## Ni5Al3 in Cmmm, interstitial O next to a vacancy of Ni, vacancy on the 2a Ni site, with the a axis shorter than b
RPBE + defect scattering theory results
remark: not checked against measurements
residual resistivity in the dilute limit (averaged over directions): 29.9 μΩ cm per at.%